Calculated properties

We ran GW (G0W0 from r²SCAN) on a Bi-on-Se substitution in Al2 As1 Cu1 Se2 (I-4m2, no. 119) (1/10 substitution) (remark: doubtful) and found that its calculated largest energy gap near the Fermi level is 0.567 eV.
We ran MGGAC on a Pb-on-Co substitution in L21 Co2FeAl (1/16 substitution) and found that its density of states N(E) averaged over approximately EF ± 0.4 eV is 0.261 states/eV per atom, its spin polarization near EF is 16.70 % and its max. atomic spin moment ms is 3.071 μB.
We ran HSE06 on the (10-10) face of Al1 C1 Ta1 Zr1 (P63mc, no. 186) (13.7 Å thick film) and found that its density of states N(E) averaged over approximately EF ± 0.2 eV is 0.436 states/eV per atom.
When Al1 As4 Ga1 In2 O2 Rb4 (P1, no. 1) is calculated with HSE06, the cell volume per atom is 26 A^3/atom.
We ran r²SCAN on Pb1 Pd4 Sn1 (Pmn21, no. 31) (remark: doubtful: it includes the strain energy of another functional's geometry) and found that its formation energy per atom is -0.4 eV per atom.
We ran HSE06+D3(BJ) on a P-on-S substitution (site 3 of 3) in Pt2S3 (platinum sesquisulfide) (C2/m, no. 12) (1/18 substitution) and found that its density of states N(E) averaged over approximately EF ± 0.4 eV is 0.169 states/eV per atom.
We ran PBEsol on a neutral missing Br atom in a sheet of Br2 Pt1 Se2 (20-atom host supercell) (remark: doubtful) and found that its CBM depth below vacuum is 5.8 eV.
When a S-on-Se substitution (site 3 of 4) in As1 Se2 (C2/m, no. 12) (1/24 substitution) is calculated with PET-OMAD-S+D3(BJ) (machine-learned potential), the energy of substitution is -0.2 eV.
When a neutral Ge-on-Nb antisite (6-fold site) in Nb3Ge2 (P4/mbm) (30-atom cell) is calculated with r²SCAN, the mean radial displacement of the defect's first coordination shell (positive outward) is -0.022 Å and the greatest distance moved by any host atom is 0.097 Å.
When fcc gold is calculated with HSE06, the calculated energy gap is 0.0 eV. Experimentally, Au (Fm-3m) has a band gap of 0 eV (a metal, no gap).
We ran mTASK on Hg substituting for Ga (site 2 of 5) in Rh3Ga5 (P-1) (1 in 20) and found that its density of states N(E) averaged over approximately EF ± 0.4 eV is 0.234 states/eV per atom.
When CsPdTe (C2/m) is calculated with SevenNet-0 (machine-learned potential), the min. optical phonon freq. at Γ (imag. as negative) is 27.07 cm-1.
When a neutral missing Au atom in Ag1 Au2 Sn1 (P4/mmm, no. 123) (relative to the pure elements, supercell of 32 atoms) is calculated with BLYP (remark: doubtful: it includes the strain energy of another functional's geometry), the formation enthalpy is -0.4 eV.
We ran r²SCAN+SOC on the (100) face of C4 Hf1 Nb5 (C2/m, no. 12) (19.9 Å thick film) and found that its surface formation energy is 2.3 J/m2.
When the (010) surface of KAuSe (Cmcm) (8.1 Å film) is calculated with optPBE-vdW, the CBM depth below vacuum is 2.8 eV.
When the (010) face of Cr1 N3 Zr2 (Immm, no. 71) (9.0 Å thick film) is calculated with LDA, the electron work function is 3.0 eV.
We ran rVV10 on a Sr-on-Sc substitution (site 1 of 2) in Al1 N6 Sc4 Y1 (C2/m, no. 12) (1/16 substitution) and found that its calculated largest energy gap near the Fermi level is 0.467 eV and its calculated occupied-unoccupied gap is 0.000 eV.
We ran vdW-DF on Pt3 S3 Se1 Te4 Ti1 (Cm, no. 8) (remark: doubtful: it includes the strain energy of another functional's geometry) and found that its formation energy referenced to the Cm phases of TiPt3S3Se5 and TiPt3S3Te5 is -1.497 meV per atom.
We ran PBEsol on the (010) face of Br3 Cs1 In1 (P-1, no. 2) (7.5 Å thick film) and found that its CBM depth below vacuum is 2.9 eV.
When Ge4 La2 Mn1 Ni3 (P-4m2, no. 115) is calculated with r²SCAN, the a-axis lattice constant is 4.194 Å and the c-axis lattice parameter is 10.06 Å.
When a Sn-on-P substitution (4-fold site) in Au1 K1 P1 Rb1 (Amm2, no. 38) (1/8 substitution) is calculated with HISS, the calculated largest energy gap near the Fermi level is 0.749 eV, the calculated occupied-unoccupied gap is 0.646 eV, the total spin moment ms of the cell is 1 μB and the max. atomic spin moment ms is 0.185 μB.
We ran PBEsol on Ba1 Cu2 O3 (Cmmm, no. 65) and found that its density of states N(E) averaged over approximately EF ± 0.4 eV is 0.308 states/eV per atom.
When RbKZnGe (Amm2) is calculated with vdW-DF2, the B0 is 13 GPa.
We ran PBEsol on the (010) surface of FeCo6Ga5 (Cmmm) (12.1 Å film) and found that its magnetic moment per atom is 0.5 μ_B/atom.
We ran r²SCAN+SOC on the (100) face of As4 B2 In3 P1 (Imm2, no. 44) (7.6 Å thick film) (remark: doubtful: it includes the strain energy of another functional's geometry) and found that its surface formation energy is 0.4 J/m2.
We ran MS-B86bl on the (110) face of Au2 In1 Sb1 (P4/mmm, no. 123) (11.2 Å thick film) (remark: doubtful: it includes the strain energy of another functional's geometry) and found that its surface formation energy is 0.4 J/m2.
When a Lu-on-vanadium substitution in B2 VRu (Pm-3m, no. 221) (doped with 25% lutetium) is calculated with LDA, the density of states N(E) averaged over approximately EF ± 0.4 eV is 1.253 states/eV per atom.
When Ge3 La4 Si1 Zn4 (Imm2, no. 44) is calculated with PBEsol, the density of states N(E) averaged over approximately EF ± 0.4 eV is 0.610 states/eV per atom, the Hill shear modulus is 58.68 GPa, the Hill Young's modulus EH is 141.8 GPa, the highest phonon frequency at q = 0 for the cell used in the calculation is 328.1 cm-1, the formation energy referenced to the P63/mmc phases of LaZnSi and LaZnGe is -0.115 meV per atom and the νH is 0.208.
When the (010) face of Li1 Rb2 S4 V1 (Fddd, no. 70) (6.5 Å thick film) is calculated with r²SCAN, the calculated Eg (direct) is 2.019 eV.
We ran PBEsol+U on the (001) face of Mo1 O6 Sc2 (P42/mnm, no. 136) (18.5 Å thick film) (remark: doubtful: it includes the strain energy of another functional's geometry) and found that its surface formation energy is 1.3 J/m2.
When the (010) face of Fe1 Sc2 Si2 (C2/m, no. 12) (3.9 Å thick film) is calculated with r²SCAN, the electron work function is 3.8 eV.
When the (101) surface of VIr2 (I41/amd) (7.4 Å film) is calculated with LDA, the density of states N(E) averaged over approximately EF ± 0.2 eV is 0.956 states/eV per atom and the max. atomic spin moment ms is 0.002 μB.